Crystal, Symmetry, Method, Small-sphere absorption in water over the 400–700 nm range [μm²/μm³], Small-sphere absorption in water over the 700–1350 nm range [μm²/μm³]
Sc4Pt5Zn, P4/mmm, r2SCAN, 28, 5.7